DFT results

Task: estimate the PBEsol result for CaRhCu4 (space group F-43m).
Answer: calculated band gap 0.00 eV

Task: estimate the PET-MAD-S 1.6 (machine-learned potential) result for In3Ga3AlAs7 (space group R3m) (remark: without LO-TO splitting).
Answer: highest zone-center phonon frequency 368 cm-1

Task: estimate the SevenNet-0+D3(BJ) (machine-learned potential) result for fluorine (F) (space group Fmmm) (at 2 GPa).
Answer: lowest optical phonon at the zone centre (negative if imaginary) 136.4 cm⁻¹

Task: estimate the PBEsol result for BaMoAsO6 (space group P312).
Answer: net magnetic moment 0.00 μB/atom

Task: estimate the LDA result for RhCu8 (space group I4/mmm) (remark: doubtful: it includes the strain energy of another functional's geometry).
Answer: formation energy 0.03 eV/atom

Task: estimate the r2SCAN result for CoAgSn4 (space group P4/mmm).
Answer: density of states within about 0.2 eV of the Fermi level 0.545 states/eV per atom, Drude plasma energy (mean over directions) 5.060 eV, Drude plasma energy (in the basal plane) 5.074 eV, Drude plasma energy (along c) 5.031 eV, resistivity times mean free path, ρλ (mean over directions) 13.56 10⁻¹⁶ Ω m² and resistivity times mean free path, ρλ (in the basal plane) 14.56 10⁻¹⁶ Ω m²

Task: estimate the PBEsol result for CsAg2CeCl6 (space group R3) (remark: without LO-TO splitting).
Answer: highest zone-center phonon frequency 253 cm-1

Task: estimate the SCAN result for LaPd4Ag2 (space group I4/mmm).
Answer: calculated band gap 0.00 eV

Q: What does HSE12 give for CaTiSb2 (space group R3m)?
A: The calculated band gap is 0.00 eV.

Q: What does PET-OMat-S (machine-learned potential) give for GaB4P5 (space group R3m)?
A: The volume is 13.3 Å³/atom.

Task: estimate the optPBE-vdW result for TiIrGeSi (space group Cmmm) (on the lattice of RuIrGeSi).
Answer: calculated band gap 0.00 eV

Q: What does r2SCAN give for SnHfO3 (space group R3m) (-3% biaxial strain in the (0001) plane)?
A: The energy relative to the unstrained cell is 25.18 meV/atom and the mean in-plane stress, positive in tension is -9.501 GPa.

Task: estimate the HSE06 result for SrMg3SnN4 (space group Cm) (+2.25% biaxial strain in the (001) plane).
Answer: calculated smallest direct gap 2.122 eV, energy relative to the unstrained cell 6.573 meV/atom and mean in-plane stress, positive in tension 3.148 GPa

Task: estimate the r2SCAN result for Ti2TaSi6 (space group C222).
Answer: formation energy -0.51 eV/atom

Task: estimate the HSE06 result for LiNbOsSi (space group F-43m).
Answer: calculated smallest direct gap 2.164 eV

Task: estimate the r2SCAN result for In5P3As2 (space group Imm2).
Answer: hole mass (harmonic mean over directions) 0.118 m_e, shear modulus (Hill average) 32.36 GPa, Young's modulus (Hill average) 83.07 GPa, Poisson's ratio (Hill average) 0.283 and Vickers hardness (empirical estimate) 4.887 GPa

Task: estimate the r²SCAN+D4 result for Cd2Zn2SeTe3 (space group Cm).
Answer: calculated smallest direct gap 1.052 eV

Q: What does PBEsol give for Ti3MoN4 (space group P-6m2)?
A: The phonon-limited resistivity at 300 K is 41.4 μΩ cm.

Q: What does r2SCAN give for SrCa2TeO6 (space group R-3)?
A: The lowest optical phonon at the zone centre (negative if imaginary) is 145.0 cm⁻¹, the mean electronic relative permittivity is 3.324, the long-wavelength refractive index (mean over directions) is 1.823 and the birefringence (extraordinary less ordinary index) is 0.000.

Q: What does PBEsol give for Mg2Pt4Zn2B (space group I4/mmm)?
A: The lowest optical phonon at the zone centre (negative if imaginary) is 68.52 cm⁻¹, the resistivity from phonons at 300 K (in the basal plane) is 19.64 μΩ cm, the resistivity from phonons at 300 K (along c) is 12.11 μΩ cm, the electron-phonon coupling constant λ is 0.438 and the electrons' mean free path at 300 K is 10.79 nm.

Task: estimate the PBEsol+SOC result for MoTlOCl4 (space group C2) (-1.5% biaxial strain in the (100) plane).
Answer: largest spin moment on one atom 0.764 μB and largest orbital moment on one atom, in size 0.032 μB

Q: What does PBEsol give for lithium indium oxide (LiInO2) (space group P3m1)?
A: The density is 5.414 g/cm³, the mean distance to the nearest neighbour is 1.999 Å, the lattice constant a is 3.222 Å, the lattice constant c is 5.244 Å and the mean distance from the In site to its 6 nearest neighbours is 2.202 Å.

Q: What does optPBE-vdW give for A15 V3Pd (space group Pm-3n)?
A: The formation energy is -0.12 eV/atom.

Task: estimate the SevenNet-l3i5 (machine-learned potential) result for BaFeSeO6 (space group P312).
Answer: bulk modulus 85 GPa

Task: estimate the rVV10 result for Mg2CdI6 (space group C2/m).
Answer: lowest optical phonon at the zone centre (negative if imaginary) 34.96 cm⁻¹

Task: estimate the r2SCAN result for Tl3NbO4 (space group Imm2) (at 2 GPa).
Answer: lowest optical phonon at the zone centre (negative if imaginary) 29.27 cm⁻¹, mean electronic relative permittivity 5.177 and long-wavelength refractive index (mean over directions) 2.275

Q: What does PET-OMat-S (machine-learned potential) give for Cd2HgBeS4 (space group Pmm2)?
A: The volume is 22.8 Å³/atom.

Task: estimate the PBEsol+DMFT result for FeAuNi (space group I4mm).
Answer: largest lasting moment of a d shell in the paramagnet 2.579 μB and largest instantaneous moment of a d shell 2.775 μB

Q: What does B1WC give for Ga2Se2Te (space group I4_1md) (+1.5% biaxial strain in the (100) plane)?
A: The calculated smallest direct gap is 2.482 eV.

Q: What does PBEsol give for Ba3Y (space group Pmm2)?
A: The volume is 46.7 Å³/atom.

Task: estimate the PET-OMAD-S (machine-learned potential) result for Hg6ZnS2Se5 (space group R3m).
Answer: volume 26.8 Å³/atom

Q: What does PBEsol give for Rb2AuCl (space group R-3m)?
A: The mean electron effective mass is 0.42 m_e.